First-principles data

With r²SCAN+rVV10, we obtain for Sn2RbBr5(102) in I4/mcm (Sn-terminated, with Br beneath) a mean in-plane tensile surface stress of 0.0 N/m.